Calculated properties

* Ti (titanium) (Pm-3n): DFT (PBEsol) density 4.753 g/cm³, mean distance to the nearest neighbour 2.633 Å, lattice constant a 5.115 Å, mean distance from the Ti site to its first shell of neighbours 2.947 Å [experiment: Ti (P63/mmc): density = 4.5 g/cm³ (wire)]
* B2DyFe3 (P6/mmm): DFT (PBEsol) density 9.211 g/cm³, mean distance to the nearest neighbour 2.191 Å, lattice constant a 5.028 Å, lattice constant c 2.895 Å, mean distance from the Fe site to its 4 nearest neighbours 2.050 Å
* IrPt2Sc4Zn (R-3m): r2SCAN meta-GGA density 9.786 g/cm³, mean distance to the nearest neighbour 2.806 Å, lattice constant a 4.624 Å, lattice constant c 22.75 Å, mean distance from the Pt site to its 14 nearest neighbours 3.024 Å
* Be3Cd5S7Te (Cm): HSE06 hybrid DFT density 4.507 g/cm³, mean distance to the nearest neighbour 2.273 Å, lattice constant a 13.85 Å, lattice constant b 7.815 Å, lattice constant c 6.408 Å, β of the conventional cell 90.59 °
* CuAu-I-type MnPt: DFT (PBEsol) density 14.94 g/cm³, mean distance to the nearest neighbour 2.679 Å
* Bi2Pb2S7 (Imma): r2SCAN meta-GGA density 5.985 g/cm³, mean distance to the nearest neighbour 2.640 Å, lattice constant a 10.41 Å, lattice constant b 10.93 Å, lattice constant c 10.31 Å, mean distance from the Pb site to its 8 nearest neighbours 3.075 Å
* CsH5Tl4 (R-3m): r2SCAN meta-GGA density 7.956 g/cm³, mean distance to the nearest neighbour 2.509 Å, lattice constant a 3.768 Å, lattice constant c 48.65 Å, mean distance from the Tl site to its 6 nearest neighbours 2.721 Å
* Nb2Co3Ge (P63/mmc): DFT (PBEsol) density 9.436 g/cm³, mean distance to the nearest neighbour 2.472 Å, lattice constant a 4.840 Å, lattice constant c 7.552 Å, mean distance from the Nb site to its 16 nearest neighbours 2.823 Å
* C16H4F6P2Se2 (P-1): r2SCAN+D3(BJ) density 2.315 g/cm³, mean distance to the nearest neighbour 1.347 Å, lattice constant a 3.888 Å, lattice constant b 6.149 Å, lattice constant c 16.18 Å, mean distance from the Se site to its 2 nearest neighbours 1.871 Å
* MoS3 (molybdenum trisulphide) (Imma): r2SCAN meta-GGA density 4.140 g/cm³, mean distance to the nearest neighbour 2.231 Å, lattice constant a 6.839 Å, lattice constant b 8.046 Å, mean distance from the S site to its first shell of neighbours 2.200 Å
* MnPt6Zn (P4/mmm): r2SCAN meta-GGA density 18.01 g/cm³, mean distance to the nearest neighbour 2.757 Å, lattice constant a 3.909 Å, lattice constant c 7.789 Å, mean distance from the Mn site to its 12 nearest neighbours 2.763 Å
* TiTa2SnS8 (P2/m): r2SCAN+D3(BJ) density 5.267 g/cm³, mean distance to the nearest neighbour 2.464 Å, lattice constant a 6.162 Å, lattice constant b 3.449 Å, lattice constant c 11.64 Å, β of the conventional cell 90.58 °
* N3O3Y5 (Pmm2): r2SCAN meta-GGA density 4.015 g/cm³, mean distance to the nearest neighbour 2.171 Å, lattice constant a 3.754 Å, lattice constant b 11.22 Å, lattice constant c 5.251 Å, mean distance from the Y site to its 4 nearest neighbours 2.232 Å
* Al7As2N5 (R3m): r2SCAN meta-GGA density 3.687 g/cm³, mean distance to the nearest neighbour 2.047 Å, lattice constant a 3.101 Å, lattice constant c 66.33 Å, mean distance from the N site to its 4 nearest neighbours 1.895 Å
* GaInLi2Se4 (I-42m): DFT (PBEsol) density 4.584 g/cm³, mean distance to the nearest neighbour 2.503 Å, lattice constant a 5.889 Å, lattice constant c 10.74 Å, mean distance from the Li site to its 3 nearest neighbours 2.552 Å
* Mn7Sn (I4/mmm): DFT (PBEsol) (remark: not the ground state; doubtful) density 8.745 g/cm³, mean distance to the nearest neighbour 2.433 Å, lattice constant a 3.699 Å, lattice constant c 13.97 Å, mean distance from the Mn site to its first shell of neighbours 2.604 Å
* MnMo2S2Se4 (P3m1): rVV10 (remark: not the ground state) density 5.691 g/cm³, mean distance to the nearest neighbour 2.487 Å, lattice constant a 3.300 Å, lattice constant c 19.40 Å, mean distance from the Mn site to its 6 nearest neighbours 2.347 Å
* AgAlCu4 (C2/m): DFT (PBEsol) density 8.465 g/cm³, mean distance to the nearest neighbour 2.563 Å, lattice constant a 8.403 Å, lattice constant b 3.631 Å, lattice constant c 5.309 Å, β of the conventional cell 109.6 °
* Si5Sn (P-3m1): r2SCAN meta-GGA density 3.254 g/cm³, mean distance to the nearest neighbour 2.400 Å, lattice constant a 3.932 Å, lattice constant c 19.76 Å, mean distance from the Sn site to its 4 nearest neighbours 2.669 Å
* Pt2S3Se5Zr2 (Pm): r2SCAN+rVV10 density 6.556 g/cm³, mean distance to the nearest neighbour 2.533 Å, lattice constant a 6.387 Å, lattice constant b 3.689 Å, lattice constant c 11.44 Å, β of the conventional cell 90.04 °
* Cs2Sb2TeSe3 (P1): HSE06 hybrid DFT density 4.103 g/cm³, mean distance to the nearest neighbour 2.855 Å, lattice constant a 7.268 Å, lattice constant b 7.370 Å, lattice constant c 7.625 Å, mean distance from the Cs site to its 6 nearest neighbours 3.788 Å
* FeO6RuSr (P-31m): r2SCAN meta-GGA density 4.787 g/cm³, mean distance to the nearest neighbour 1.958 Å, lattice constant a 5.086 Å, lattice constant c 10.55 Å
* Cd5Se4SnTe2 (Pmm2): r2SCAN meta-GGA density 6.693 g/cm³, mean distance to the nearest neighbour 2.911 Å, lattice constant a 3.708 Å, lattice constant b 12.02 Å, lattice constant c 6.966 Å, mean distance from the Cd site to its 6 nearest neighbours 2.967 Å
* Ag2Ni (P-3m1): r2SCAN meta-GGA density 10.12 g/cm³, mean distance to the nearest neighbour 2.669 Å, lattice constant a 2.783 Å, lattice constant c 6.715 Å, mean distance from the Ag site to its 12 nearest neighbours 2.791 Å